Simulation summary

compound; symmetry; case; method; remark; result
La4N2S3(100); #58; t_film = 10.2 Å; GGA-PBE; doubtful: the cells may differ in a second way, such as a distortion that only some of them made, so their differences needn't come from the stated change; separation of the film's two opposite outermost atomic planes 11.43 Å
delta-TiH2; Fm-3m; (110) surface, 13.9 Å film; r²SCAN; -; "separation of the film's two opposite outermost atomic planes 12.54 Å; minimum interatomic distance 1.782 Å"
HInO2(100); #31; t_film = 6.7 Å; GGA-PBE; -; "separation of the film's two opposite outermost atomic planes 5.460 Å; minimum interatomic distance 1.022 Å"
Au(001); #139; t_film = 8.6 Å; GGA-PBEsol; -; separation of the film's two opposite outermost atomic planes 7.043 Å